hybrid DFT (HSE06) gives VCrRbS3 in P21/m, monoclinic a computed electronic band gap of 0.23 eV.

r²SCAN+rVV10 predicts that TmKTe2 in R-3m, rhombohedral has a volume of 34.0 Å³ per atom.

DFT (r2SCAN) predicts that Ba8Y3Pt4O18 in Pm-3m has a Ba 5d contribution to N(E_F) in states per eV per Ba atom of 0.055, an Y 4d contribution to N(E_F) in states per eV per Y atom of 0.079, a Pt 5d contribution to N(E_F) in states per eV per Pt atom of 1.71 and an O 2p contribution to N(E_F) in states per eV per O atom of 0.32.

DFT (r2SCAN) gives Np2ScNa3S6 in C2/m, monoclinic a scandium 3d occupation number per atom of 1.6, a neptunium 6d occupation number per atom of 2.0, a neptunium 5f occupation number per atom of 4.2, a DOS-weighted average of E − E_VBM over occupied Np 5f states of -0.77 eV, a sulfur 3p occupation number per atom of 4.8 and a DOS-weighted average of E − E_VBM over occupied S 3p states of -3.43 eV.

DFT (r2SCAN) gives InNbRu2 in Fm-3m, cubic a perceptual lightness L* of 80, an a* value of 3, a b* of -8 and a C* of 9.

r²SCAN+rVV10 predicts that C6H16CoN10O8 in P-1, triclinic has a 44 component of the elastic stiffness tensor in Voigt notation of 15.3 GPa, a 55 component of the elastic stiffness tensor in Voigt notation of 22.4 GPa, a 66 component of the elastic stiffness tensor in Voigt notation of 13.1 GPa, a 14 component of the elastic stiffness tensor in Voigt notation of -3.7 GPa, a 15 component of the elastic stiffness tensor in Voigt notation of -12.1 GPa and a 16 component of the elastic stiffness tensor in Voigt notation of -4.5 GPa.

hybrid DFT (HSE06) predicts that C2H8FN4O4P in Cc has a computed electronic band gap of 6.63 eV.

DFT (r2SCAN) predicts that Zr3IrPd in Cmcm has a zirconium 4d occupation number per atom of 3.0, an occupied Zr 4d band centre relative to E_F of -2.31 eV, an iridium 5d occupation number per atom of 8.0, an occupied Ir 5d band centre relative to E_F of -3.38 eV, a palladium 4d occupation number per atom of 9.2 and an occupied Pd 4d band centre relative to E_F of -3.90 eV.